DFT results

[HSE06 on r2SCAN geometries] amorphous InGaZnO4 (cooled at 270 K/ps), O atom (of a hydroxyl; neighbours Ga at 1.93 Å (which has 4 O), Zn at 2.00 Å (4 O), Ga at 2.29 Å (5 O); H at 0.968 Å; 0.97 Å from the defect) at interstitial H (charge +1; as a hydroxyl; nearest metals Ga at 2.5 Å, Zn at 2.5 Å, Ga at 2.7 Å, Ga at 3.4 Å and In at 3.4 Å) (remark: such values missed their lab check; a learned potential made the glass): quadrupole coupling C_Q of ¹⁷O = -6.60 MHz, field-gradient asymmetry η = 0.44
[HSE06 ΔSCF on r2SCAN+rVV10 geometries] gaseous 1-dimethylamino-2-propanol (Hdmap), C atom (bonded to 3 H and N; one of 2 alike), isolated gas-phase molecule: core-level C 1s binding energy (from the vacuum level, calibrated to one measured line) = 291.45 eV, core-level C 1s binding-energy shift (relative to C bonded to 4 H in gaseous CH4) = 0.61 eV